zirconium bromide (ZrBr2) (space group R-3) | optB88-vdW//rev-vdW-DF2 (remark: not checked against measurements; has imaginary modes; open d shells are described poorly without a U) | harmonic formation free energy at 200 °C relative to solid Zr and gaseous Br2 at 1 bar -1.278 eV atom⁻¹ | harmonic formation free energy at 300 °C relative to solid Zr and gaseous Br2 at 1 bar -1.225 eV atom⁻¹ | harmonic formation free energy at 400 °C relative to solid Zr and gaseous Br2 at 1 bar -1.173 eV atom⁻¹
H-terminated Si(111) (one H per surface Si atom), reaction Si-H* + SiH2(NEt2)2 → Si-SiH2(NEt2)* + HNEt2 (ligand exchange on a hydrogen-ended surface), lateral cell size 1.15 nm² | RPBE//r²SCAN+rVV10 (remark: not checked against measurements) | E(pre-reaction complex) − E(surface) − E(gas-phase reactant) 0.52 eV | ΔE_rxn (separated reactants → separated products) 0.49 eV | final-state energy with the by-product desorbed, referenced to the isolated reactants (best site found) 0.41 eV | net energy change for adsorption plus surface reaction, starting from separated reactants and excluding product desorption 0.90 eV | ΔE for desorption of the volatile product -0.41 eV
a 5-layer stack of WSe2 in AbA BcB AbA CaC AbA stacking, sites lettered from the bottom, anions in capitals | rev-vdW-DF2 (remark: not checked against measurements) | in-plane lattice constant held at the single-layer value 3.299 Å | interlayer binding energy per interface 22.47 meV/Å^2 | Δφ (electrostatic potential in vacuum, above minus below) 0.1 mV | perpendicular 2D polarization P⊥ (positive from bottom to top) 0.001 pC/m
bare α-Al2O3(0001), C atom (bonded to 2 O and C) of intact adsorbed acetic acid, coverage 0.73 per nm² | r²SCAN+rVV10 (remark: at best metastable, as a reacted form is lower) | minimum C–O bond length 1.24 Å | longest C-O bond distance 1.32 Å | carbon–carbon bond length 1.47 Å | vertical position with respect to the top non-H surface atom prior to adsorption 3.0 Å
polar Pca2₁ Hf0.5Zr0.5O2 containing Gd on 6.25% of cation sites together with compensating O-site vacancies on 1.56% of O sites, Hf15Zr15Gd2O63 SQS (one configuration), (111) film, in-plane strain -1% biaxial, single domain, long axis labelled 1, polarization axis labelled 3 with its sense taken from the fluorite parent | r2SCAN (remark: not checked against measurements) | elastic tensor component C11 376 GPa | elastic tensor component C22 389 GPa | elastic tensor component C33 385 GPa | elastic tensor component C23 131 GPa | elastic tensor component C13 121 GPa | elastic tensor component C12 153 GPa
GaEt3 adsorbed on fluorinated bixbyite In2O3(111), with 10.1 F per nm², coverage 0.56 per nm², intact | r²SCAN+rVV10 (remark: not checked against measurements; the gap nearly closes, so it's sensitive to the cell and method; one of several forms of this termination; at best metastable, as a reacted form is lower in r2SCAN+rVV10) | binding energy to the surface (negative if bound) -1.39 eV
Ru (space group P6_3/mmc), slip by 1/3[-1-123] on (11-22) | r2SCAN | magnitude of the slip vector 5.048 Å
reaction Hf(N(CH3)2)2* + H* → Hf(N(CH3)2)* + HN(CH3)2* on Si-terminated HfSi(210) (axes b < c < a) | harmonic transition-state theory on r²SCAN+rVV10//rev-vdW-DF2 (remark: the same calculation in rev-vdW-DF2 missed its lab check on barriers; a lower minimum lies just before the saddle; no saddle was found on the path) | log₁₀(k1/s⁻¹), forward step, per site with θ = 1 for each adsorbed reactant, T = 200 °C -2.9 | log₁₀(k1/s⁻¹), forward step, per site with θ = 1 for each adsorbed reactant, T = 300 °C 0.0 | log₁₀(k1/s⁻¹), forward step, per site with θ = 1 for each adsorbed reactant, T = 400 °C 2.1
methylated silica glass (SiCOH) with three Si atoms per methyl group (simulation cell Si30C10O55H30), one N2 molecule | r²SCAN on r²SCAN+rVV10 geometries (remark: not checked against measurements; the glass is a bond-switching model; in some cells a structure isn't fully relaxed) | median over 5 cells of the minimum solution energy (relative to the free gas, negative if bound) -0.05 eV
alpha-quartz SiO2 (space group P3_221), oxygen–silicon divacancy, charge -2, atom: Si with 5 O at 1.65 to 1.83 Å, 1.8 Å from the defect | HSE06 ΔSCF on r²SCAN geometries (remark: such values missed their lab check; the frozen core may make Si's shifts 10 to 20% too large) | change in silicon 2p binding energy from its perfect-crystal value -0.74 eV
amorphous In-Ga-Zn oxide (In:Ga:Zn = 3:2:1), O atom (bonded to 1 In, 1 Ga and 1 Zn; 3.21 Å from the defect) at an O vacancy holding one H (charge -1; as H on metal; the missing O was bonded to 2 In and 1 Zn; nearest metals In at 2.0 Å, Zn at 2.3 Å, In at 2.5 Å, Ga at 2.8 Å and Ga at 3.4 Å) | HSE06 on r²SCAN geometries (remark: such values missed their lab check; a learned potential made the glass; it may ionize in a larger cell; metals trap two of the electrons, and in HSE06 such forms are almost never as stable as charge +1) | ¹⁷O QCC (C_Q) -5.55 MHz
cobalt silicide (CoSi2), (112) facet, CaF₂ structure, non-reconstructed, cut off-axis from (111), complete Si–Co–Si sandwich atop each terrace, step-edge termination with the third lowest PBEsol energy midway between the Si-rich and Co-rich limits, fewest neighbors on Co (4), 1 fewer Si per edge repeat than bulk and terraces account for | PBEsol (remark: not checked against measurements) | surface energy per unit area (chemical potentials midway between the pure elements' limits) 2.36 J/m²
reaction H2O + P(O)(OH)2(OB(OH)2) → H3PO4 + B(OH)3 in aqueous solution, non-ionized species at 1 mol·L⁻¹ in pure water, solvent not modeled explicitly | r²SCAN-D4/SMD//B3LYP-D4 (remark: checked against only a few measurements) | G(products) − G(reactants) at 25 °C -18.6 kJ mol⁻¹
amorphous In-Ga-Zn oxide (In:Ga:Zn = 1:2:1), O atom (neighbours Ga at 1.88 Å (which has 4 O), Ga at 1.94 Å (4 O), In at 2.16 Å (5 O), Zn at 2.29 Å (4 O); 2.33 Å from the defect) at an O vacancy (charge +2; the missing O was bonded to 2 Ga and 1 Zn; nearest metals Zn at 2.2 Å, Ga at 2.3 Å, Ga at 2.3 Å, Ga at 3.0 Å and Ga at 3.2 Å) | r2SCAN (remark: not checked against measurements; a learned potential made the glass; without the cell's charged background, about 0.2 eV higher per unit of positive charge; with the core hole its sign may differ) | initial-state O 1s core-level shift (CLS) from the mean O binding energy in the defect-free film 1.05 eV | O 1s BE shift (initial state only, same atom, defective minus pristine) 0.88 eV
the aqueous cleavage of the Si-O bond of Si(OH)F2-OSi(OH)3 (a cluster model of SiO2) by HF with H3O⁺, 3 further explicit waters, etchant at 1 mol/L, its parts already together, associative path | B3LYP-D4/C-PCM (remark: this method missed its lab check) | rise in G at 25 °C evaluated between the same two points as the ωB97M-V barrier 43.9 kJ mol⁻¹
gas-phase dissociation Zr(SMe)4⁺ → Zr(SMe)3 + SMe⁺ | ωB97M-V//ωB97X-D3(BJ) (remark: not checked against measurements) | fragmentation energy at 0 K 4.70 eV
W at the Σ3 (112)[1-10] symmetric tilt grain boundary (coherent twin) in bcc Mo, substituting for Mo, 1.37 solute atoms per nm² | LAK + Landauer transport (remark: the same calculation in r2SCAN missed its lab check on pure metals' clean boundaries; the solute hardly binds there; the solute's site lies off the boundary plane; may not be converged) | increase in resistance-area product over the clean boundary 0.009 fΩ m² | specific resistance 0.686 fΩ m² | electron reflection coefficient R (mean) 44.1 % | G/A (Landauer) 0.6437 ×10¹⁵ S/m²
gaseous BO2⁺, cation of: boron dioxide | ωB97M-V//ωB97X-D3(BJ) | multiplicity of the most stable spin state 3
TiCl4 on a suspended single layer of MoSe2, molecular adsorption, coverage 0.66 nm⁻² | HSE06-D3//r²SCAN+rVV10 (remark: not checked against measurements) | binding energy to the surface (negative if bound) -0.74 eV
gas-phase dissociative ionization e⁻ + MoCl3(NEtMe) → MoCl2(NEtMe) + Cl⁺ + 2 e⁻ | r²SCAN-D4//ωB97X-D3(BJ) (remark: not checked against measurements) | thermodynamic threshold (T = 0 K) 16.65 eV
Al (space group Fm-3m), Cd on Al's site at the coherent twin boundary on (111) | r²SCAN (VASP) | Bader charge on Cd at the site closest to the fault plane -0.8 e | closest cadmium–aluminum contact at the position nearest the plane of the fault 2.867 Å | Cd off-site displacement (site nearest the fault plane) 0.00 Å | Bader charge of Cd far from the fault -0.8 e | shortest nearest-neighbour distance d(Cd–Al) at a site remote from the fault 2.864 Å | Cd off-site displacement (far from the fault plane) 0.00 Å
substitutional N on the O site in amorphous In-Zn-O (In:Zn = 1:1), O site with Zn–O = 1.97 Å and In–O = 2.17, 2.17, 2.22 Å before defect formation | HISS (remark: a learned potential made the glass; not checked against measurements, and a related check on crystals missed; a single hole may be bound too weakly; one site in one model) | charge-state transition level (1+/0) under the CBM 0.73 eV | charge-state transition level (0/1-) under the CBM 1.02 eV | charge-state transition level (1+/0) referenced to the VBM 2.03 eV | charge-state transition level (0/1-) referenced to the VBM 1.73 eV
RuAl(100) slab with one Ta atom substituted at the Ru site 1.3 Å below its Al-terminated surface | BEEF-vdW on rescaled rev-vdW-DF2 geometries (remark: the same calculation in rev-vdW-DF2 missed its lab check on pure metals) | formation energy of substitutional Ta on the Ru site (referenced to the elemental solids) 1.58 eV | segregation energy ΔE_seg referenced to a like site 4.3 Å beneath the surface (negative values favour this site) 1.08 eV
HfO2 (space group Pca21), Lu on Hf's site, net spin 2 μB at charge +1 and 1 μB at charge 0 | DD-r²SCAN (remark: the same atoms are lower as another defect; such values missed their lab check) | 1D effective phonon energy ħΩ, charge +1, +1/0 CCD 25 meV | Franck–Condon shift dFC in charge state 0, from the geometry of charge state +1 1.33 eV | Huang–Rhys factor S for relaxation in charge state 0 from the geometry of charge state +1 41 | 1D effective phonon energy ħΩ, charge 0, +1/0 CCD 28 meV | photoluminescence linewidth at 0 K for recombination of a conduction-band electron with the defect in charge state +1 0.54 eV